PW91 run on rhombohedral Y2PbTiO6 [R32, #155] finished: mean atomic volume = 15.2 Å³ per atom